Computed values

Ba4IrO6 [R-3c] | r2SCAN+rVV10 | energy of formation -2.45 eV per atom
Hg2ZnTe2S [Cmc21] | r2SCAN+rVV10 | energy of formation -0.34 eV per atom
sodium tin vanadium oxide NaSn2VO6 [P21/c] | r2SCAN+U | energy of formation -1.98 eV per atom
tantalum sulfide Ta7S12 [C2/m] | r2SCAN+rVV10 | energy of formation -1.24 eV per atom
ZrRhCu [Cmcm] | r²SCAN | energy of formation -0.58 eV per atom
Nb18ZnSi6C5 [C2/m], spin-unpolarized | r²SCAN | energy of formation -0.57 eV per atom
Ba2YAg5S6 [C2/m] | r²SCAN | energy of formation -1.25 eV per atom
TiTa6W5 intermetallic [Immm] | r²SCAN | energy of formation -0.08 eV per atom
åkermanite-type Ba2MnGe2O7 | HSE | energy of formation -2.33 eV per atom
NdTh2N3 [Fddd] | r²SCAN | energy of formation -1.72 eV per atom
betaII-Li2CoSiO4 | r2SCAN+U | energy of formation -2.45 eV per atom
BaHf15Ti16Al16 intermetallic [P-3m1], spin-unpolarized | r²SCAN | energy of formation -0.26 eV per atom
wurtzite-derived ZnSiN2 | r²SCAN | energy of formation -0.96 eV per atom
CaCd2Se2S [Cmc21] | r2SCAN+rVV10 | energy of formation -1.17 eV per atom
Ba2OTe [P4/nmm] | HSE | energy of formation -2.35 eV per atom
CaPtGe [Pnma] | r²SCAN | energy of formation -0.98 eV per atom
barium lanthanum selenide Ba2La2Se5 [Cmce] | r²SCAN | energy of formation -2.37 eV per atom
Mg36Ir17Au intermetallic [P4/mmm] | r²SCAN | energy of formation -0.35 eV per atom
Zr6In2N [Fm-3m] | r²SCAN | energy of formation -0.64 eV per atom
CsTmSiS4 [P212121] | r²SCAN | energy of formation -1.66 eV per atom
scandium selenide Sc10Se19 [P42/n] | r2SCAN+rVV10 | energy of formation -1.58 eV per atom
Ti5In intermetallic [Cmmm] | r²SCAN | energy of formation -0.12 eV per atom
YWC2 [Pnma] | r²SCAN | energy of formation -0.38 eV per atom
Sr3LaZnRuO8 [Amm2] | r²SCAN | energy of formation -2.58 eV per atom